Simulation summary

With rev-vdW-DF2, we obtain for Ru(EtCp)2 adsorbed on bare Co(0001) (undissociated, 0.68 molecules/nm²) a shortest C-Co bond length between adsorbate and surface of 2.22 angstrom.
Calculations on CH3N(CH2)CH2CHN(C)CH3* on Al/Co-terminated CoAl(110) with rev-vdW-DF2 yield a minimum adsorbate–surface C–Co distance of 1.76 angstrom, a minimum adsorbate–surface C–Al distance of 2.36 angstrom, a minimum adsorbate–surface N–Al distance of 2.08 angstrom, a longest carbon-nitrogen bond length in the adsorbate of 1.51 angstrom and a C–C bond length in the adsorbate of 1.52 angstrom.